DFT results

DFT (PBEsol) gives a sheet of Sn3Se5S (+2% biaxial strain in its plane) a mean distance to the nearest neighbour of 2.675 Å, a height between the outermost atoms of 3.140 Å, a shortest distance from Sn to its first shell of neighbours of 2.614 Å and a longest distance from Sn to its first shell of neighbours of 2.736 Å.